DFT results

compound; system; functional; remark; reaction energy, ΔE [eV]
near-interface Si dangling bond backed by three Si, HfO2 on Si(001); 0.7 Å into the Si from interface 2, the lower (001) face of Si against HfO2, total charge 0, reaction: Si• + H2S → Si-SH + H; hybrid DFT (HSE06); "one path at one site in one model; the released atom ends up bonded, not free; the reactants have a lower arrangement; not checked against measurements"; -0.70